[DFT-r2SCAN] monoclinic Cu2K2S4U (space group C2/m): uranium 5f band centre (filled states only, valence band top at zero) = -1.00 eV, n(S 3p) per atom summed over filled states = 4.8, sulfur 3p band centre (filled states only, valence band top at zero) = -3.76 eV
[DFT-r2SCAN] monoclinic AuLa2Sn2 (space group C2/m): n(La 5d) per atom summed over filled states = 2.2, occupied La 5d band center relative to the Fermi level = -2.09 eV, n(La 4f) per atom summed over filled states = 0.1, occupied La 4f band center relative to the Fermi level = -1.61 eV, n(Au 5d) per atom summed over filled states = 9.6, occupied Au 5d band center relative to the Fermi level = -5.05 eV
[DFT-r2SCAN] tetragonal Al5MgNi (space group P4/mmm): average partial charge on magnesium by Bader partitioning = 1.58 e, average partial charge on nickel by Bader partitioning = -3.63 e, average partial charge on aluminum by Bader partitioning = 0.41 e
[DFT-r2SCAN] VNi6Pd (space group P4/mmm): ε2^inter(3 eV) = 13, ε2^inter(5 eV) = 5.5
[r2SCAN+rVV10] monoclinic C22H18Br4O4 (space group C2/m): n(C 2p) per atom summed over filled states = 2.7, carbon 2p band centre (filled states only, valence band top at zero) = -5.48 eV, n(H 1s) per atom summed over filled states = 0.6, hydrogen 1s band centre (filled states only, valence band top at zero) = -5.69 eV, n(O 2p) per atom summed over filled states = 4.5, oxygen 2p band centre (filled states only, valence band top at zero) = -4.94 eV
[r2SCAN+rVV10 shifted to the HSE06 gap] triclinic AsCl3F2Rb2 (space group P-1): long-wavelength limit of the optical refractive index n∞ = 1.79, high-frequency relative permittivity = 3.19, RI at 589 nm = 1.83, Δn (long-wavelength limit) = 0.046, birefringence (λ = 589 nm) = 0.057, Abbe number = 23
[DFT-r2SCAN] tetragonal Fe3MnZr4 (space group P4/mmm): reflectance at 450 nm = 48 %, reflectance at 550 nm = 49 %, reflectance at 633 nm = 48 %, reflectance at 650 nm = 49 %
[r2SCAN+U] monoclinic Ba4FeNbO8 (space group P2_1/c): average partial charge on barium by Bader partitioning = 1.57 e, average partial charge on iron by Bader partitioning = 1.70 e, average partial charge on niobium by Bader partitioning = 2.79 e, average partial charge on oxygen by Bader partitioning = -1.35 e
[DFT-r2SCAN] tetragonal CoLa6RuSn2 (space group I4/mmm): shortest La–Co bond length = 2.59 Å, shortest La–Ru bond length = 2.71 Å, shortest La–Sn bond length = 3.78 Å
[r2SCAN+rVV10] monoclinic HS2V (space group P2_1/m) (remark: elastically unstable): elastic modulus c46 = 2.2 GPa
[DFT-r2SCAN] orthorhombic Al4Pd2Y5 (space group Pbam): abs. cross section per particle volume (small sphere in water, 400–700 nm) = 16 μm²/μm³, abs. cross section per particle volume (small sphere in water, 700–1350 nm) = 5.5 μm²/μm³
[r2SCAN shifted to the HSE06 gap + spin-orbit coupling] Ba2BiPaS6 (space group C2/m): long-wavelength limit of the optical refractive index n∞ = 2.68, high-frequency relative permittivity = 7.18, RI at 589 nm = 3.06, Δn (long-wavelength limit) = 0.047, birefringence (λ = 589 nm) = 0.032, direct-transition absorption onset at α = 1 × 10⁴ cm⁻¹ = 2.40 eV
[DFT-HSE06] rhombohedral O15Rh5Sr6 (space group R32): theoretical band gap = 1.54 eV
[DFT-r2SCAN] La2Co3IrP4 (space group P-4m2): n(Ir 5d) per atom summed over filled states = 8.0, occupied Ir 5d band center relative to the Fermi level = -3.40 eV, n(P 3p) per atom summed over filled states = 3.6, occupied P 3p band center relative to the Fermi level = -4.43 eV
[r2SCAN+rVV10 shifted to the HSE06 gap] NaLuCl4 (space group Pbcn): direct-transition absorption onset at α = 1 × 10⁴ cm⁻¹ = 6.55 eV, theoretical excess of the optical onset over the energy gap = 0.10 eV, direct-transition absorption onset at α = 10 × 10⁴ cm⁻¹ = 6.74 eV, absorption coefficient at 589 nm from direct transitions = 0.00 per μm, ideal solar cell efficiency for a 0.5 μm thick absorber with direct absorption only = 0.0 %
[DFT-r2SCAN] tetragonal AsGeIr2La (space group P4/nmm): DOS at EF with SOC = 0.34 per eV per atom